Simulation summary

crystal, case, method, remark, result
gaseous CuCp(OH), name: (cyclopentadienyl)(hydroxo)copper, CCSD(T)//ωB97X-D3(BJ), not checked against measurements, vertical IP 8.49 eV; adiabatic IP 8.28 eV; E(neutral) − E(anion) with both at the neutral equilibrium geometry 2.06 eV; adiabatic electron affinity EA_ad (anion undergoes rearrangement) 2.40 eV; VDE of the anion after isomerisation 2.97 eV
gaseous Ru(PF3)5, name: pentakis(trifluorophosphine)ruthenium, B2GP-PLYP-D3(BJ)//ωB97X-D3(BJ), not checked against measurements, vertical IP 9.38 eV; adiabatic IP 8.01 eV; AEA 1.34 eV; vertical electron detachment energy of the anion 3.15 eV
gaseous Ni(CO)(PMe3), name: carbonyl(trimethylphosphine)nickel, CCSD(T)//ωB97X-D3(BJ), not checked against measurements; a large triples correction, vertical IP 6.78 eV; adiabatic IP 6.62 eV
gaseous Pt(CO)2(NMe3), name: dicarbonyl(trimethylamine)platinum, PBE0-D3(BJ)//ωB97X-D3(BJ), not checked against measurements, "vertical IP 7.93 eV; adiabatic IP 7.14 eV; EA (adiabatic, anion made up of loosely associated fragments) 0.67 eV; anion vertical detachment energy (anion consists of loosely bound fragments) 1.30 eV"
gaseous SbH(tBu)2, name: bis(tert-butyl)hydridoantimony, r2SCAN-D4//ωB97X-D3(BJ), not checked against measurements, vertical IP 7.82 eV; adiabatic IP 7.37 eV
gaseous VEt4, name: tetraethylvanadium, r2SCAN-D4//ωB97X-D3(BJ), not checked against measurements, vertical IP 6.47 eV; adiabatic ionisation potential (AIP) for forming the rearranged cation 5.80 eV; E(neutral) − E(anion) with both at the neutral equilibrium geometry 0.72 eV; AEA 1.18 eV; vertical electron detachment energy of the anion 1.49 eV
gaseous SiEt(NMe2)2, name: bis(dimethylamido)(ethyl)silicon, CCSD(T)//ωB97X-D3(BJ), not checked against measurements, vertical IP 6.24 eV; adiabatic IP 5.07 eV; E(neutral) − E(anion) with both at the neutral equilibrium geometry 0.22 eV; AEA 1.03 eV; vertical electron detachment energy of the anion 1.62 eV
gaseous Y(iPr)Cl2, name: dichloro(isopropyl)yttrium, ωB97M-V//ωB97X-D3(BJ), not checked against measurements, vertical IP 8.49 eV; adiabatic IP 7.62 eV; E(neutral) − E(anion) with both at the neutral equilibrium geometry 0.75 eV; AEA 0.94 eV; vertical electron detachment energy of the anion 1.09 eV
gaseous Mn(iPr-amd)2, "name: bis(N,N'-diisopropylacetamidinato)manganese", B2GP-PLYP-D3(BJ)//ωB97X-D3(BJ), not checked against measurements, vertical IP 6.98 eV; adiabatic IP 6.14 eV
gaseous YEt2(OH), name: diethyl(hydroxo)yttrium, ωB97M-V//ωB97X-D3(BJ), not checked against measurements, vertical IP 7.86 eV; adiabatic ionisation potential (AIP) for forming the rearranged cation 7.05 eV; adiabatic electron affinity EA_ad (anion undergoes rearrangement) 0.31 eV; VDE of the anion after isomerisation 0.65 eV
gaseous CoCp(CO)(SMe2), name: carbonyl(cyclopentadienyl)(dimethyl sulfide)cobalt, r2SCAN-D4//ωB97X-D3(BJ), not checked against measurements; the double hybrid and the other functionals disagree; a ground state's spin is unsure, "vertical IP 6.29 eV; adiabatic IP 6.09 eV; EA (adiabatic, anion made up of loosely associated fragments) 0.32 eV"
gaseous MoO2Cl2(thf), name: dichlorodioxo(tetrahydrofuran)molybdenum, PBE0-D3(BJ)//ωB97X-D3(BJ), not checked against measurements, "vertical IP 10.38 eV; adiabatic IP (cation fragments into a weakly bound complex) 9.06 eV; E(neutral) − E(anion) with both at the neutral equilibrium geometry 1.21 eV; EA (adiabatic, anion made up of loosely associated fragments) 2.41 eV; anion vertical detachment energy (anion consists of loosely bound fragments) 3.33 eV"
gaseous MnEt(CO)4, name: tetracarbonyl(ethyl)manganese, B2GP-PLYP-D3(BJ)//ωB97X-D3(BJ), not checked against measurements; the double hybrid and the other functionals disagree, vertical IP 8.90 eV; adiabatic IP 8.79 eV
gaseous AlBr3(py), name: tribromo(pyridine)aluminium, CCSD(T)//ωB97X-D3(BJ), not checked against measurements, vertical IP 9.82 eV; adiabatic IP 9.17 eV; E(neutral) − E(anion) with both at the neutral equilibrium geometry 0.93 eV; AEA 1.45 eV; vertical electron detachment energy of the anion 1.72 eV
gaseous GeMe3(OSiH3), name: trimethyl(siloxy)germane, CCSD(T)//ωB97X-D3(BJ), not checked against measurements, vertical IP 10.14 eV; adiabatic IP 9.30 eV
gaseous ZrH(vinyl)3, name: hydridotrivinylzirconium, B2GP-PLYP-D3(BJ)//ωB97X-D3(BJ), not checked against measurements, vertical IP 8.99 eV; adiabatic ionisation potential (AIP) for forming the rearranged cation 5.86 eV; adiabatic electron affinity EA_ad (anion undergoes rearrangement) 0.38 eV; VDE of the anion after isomerisation 0.72 eV
gaseous La(NH2)(NEtMe)2, name: amidobis(ethylmethylamido)lanthanum, PBE0-D3(BJ)//ωB97X-D3(BJ), not checked against measurements, vertical IP 6.70 eV; adiabatic IP 6.36 eV; E(neutral) − E(anion) with both at the neutral equilibrium geometry 0.25 eV; AEA 0.36 eV; vertical electron detachment energy of the anion 0.51 eV
gaseous CrO2Et2, name: diethyldioxochromium, B2GP-PLYP-D3(BJ)//ωB97X-D3(BJ), not checked against measurements; the double hybrid and the other functionals disagree; spin-contaminated; an electronic state is unsure, vertical IP 12.99 eV
gaseous Pt(OH)(hfac), name: (hexafluoroacetylacetonato)(hydroxo)platinum, ωB97M-V//ωB97X-D3(BJ), not checked against measurements, vertical IP 9.27 eV; adiabatic IP 8.82 eV; E(neutral) − E(anion) with both at the neutral equilibrium geometry 1.93 eV; AEA 2.60 eV
gaseous BMe2(CH2SiMe3), name: dimethyl(trimethylsilylmethyl)borane, CCSD(T)//ωB97X-D3(BJ), -, vertical IP 9.99 eV; adiabatic IP 9.10 eV
gaseous AlMe3(PMe3), name: trimethyl(trimethylphosphine)aluminium, CCSD(T)//ωB97X-D3(BJ), not checked against measurements, vertical IP 8.89 eV; adiabatic IP 7.78 eV
gaseous HfCl4(AsH3), name: (arsine)tetrachlorohafnium, CCSD(T)//ωB97X-D3(BJ), not checked against measurements, vertical IP 10.54 eV; adiabatic IP 9.64 eV; E(neutral) − E(anion) with both at the neutral equilibrium geometry 0.52 eV; AEA 1.05 eV; vertical electron detachment energy of the anion 1.77 eV
gaseous BMe3(thf), name: trimethyl(tetrahydrofuran)boron, r2SCAN-D4//ωB97X-D3(BJ), not checked against measurements, vertical IP 8.85 eV; adiabatic IP 7.71 eV
gaseous AsMe2(tBu), name: (tert-butyl)dimethylarsine, B2GP-PLYP-D3(BJ)//ωB97X-D3(BJ), -, vertical IP 8.22 eV; adiabatic IP 7.61 eV